{"compound": "HfZrIr3Ni3", "space_group": "Pmmm, No. 47", "system": "2 + 2 superlattice", "method": "DFT-r2SCAN", "average bond length from Zr to its 12 closest atoms [Å]": 2.727}
{"compound": "CeAuSbBi", "space_group": "Pmm2, No. 25", "method": "DFT-PBEsol", "volumetric mass density [g/cc]": 11.19, "mean distance to the closest neighbouring atom [Å]": 3.049, "a-axis lattice constant [Å]": 4.504, "cell parameter along the b axis [Å]": 4.508, "lattice constant c [Å]": 9.760, "average bond length from Ce to its 12 closest atoms [Å]": 3.291}
{"compound": "Fe2Co2Al3Si", "space_group": "P4/mmm", "system": "4 + 4 superlattice", "method": "DFT (LDA)", "near-Fermi-level density of states (DOS, window half-width ≈ 0.4 eV) [states/eV per atom]": 0.777, "DOS spin polarization near EF [%]": -11.13, "maximum atom-resolved spin moment [μB]": 0.269}
{"compound": "Ni2AlB2", "space_group": "Cmmm, No. 65", "method": "r²SCAN-L", "calculated electronic band gap [eV]": 0.00}